According to HSE06, a lanthanum substitutional on hafnium complexed with a tantalum substitutional on hafnium (LaHf–TaHf) in m-hafnium oxide (charge +1, spin 1/2, about C1 symmetry, nucleus: Hf with 7 O at 2.03 to 2.28 Å, 3.89 Å from the atom with the most spin) (remark: the isotropic part lacks core polarization) has an A_iso(¹⁷⁷Hf) of 2.64 MHz and a dipolar ¹⁷⁷Hf hyperfine coupling constant T (A∥ = a_iso + 2T) of 2.87 MHz.